Calculated properties

* amorphous Ta2O5 with 4.7 OH per nm², reaction O-H* + Ru(dmbd)(CO)3 → O-Ru(CO)3(dmbd·H)* (Ru(dmbd)(CO)3 = tricarbonyl(2,3-dimethylbutadiene)ruthenium), 1.27 nm² cell, gas at 10 Pa: transition-state theory on optB88-vdW//r2SCAN+rVV10 (remark: r2SCAN+rVV10 missed its lab check on sticking probabilities; a lower path may exist; one patch of a glass that a learned potential made; the slab has a lower form) Arrhenius activation energy referenced to the adsorbed state at 250 °C 0.86 eV, log10 of the first-order rate constant for reaction of the adsorbed species, in s⁻¹, at 250 °C 3.6, log10(k_−1/s⁻¹) for the reverse step at 250 °C 4.7, log10 of the forward turnover frequency in s⁻¹ at 250 °C, neglecting the reverse reaction 1.1